Q: What does PBEsol+SOC give for tetragonal MoMnFeAl in P4mm, No. 99?
A: The density of states within about 0.2 eV of the Fermi level is 0.459 states/eV per atom.

Task: estimate the EAM (force field) result for tetragonal ZrAg₅ in P4/mmm, No. 123.
Answer: shear modulus (Hill average) 25.67 GPa, Young's modulus (Hill average) 70.88 GPa, elastic constant C11 129.5 GPa, elastic constant C12 67.10 GPa, elastic constant C13 96.71 GPa and elastic constant C33 119.6 GPa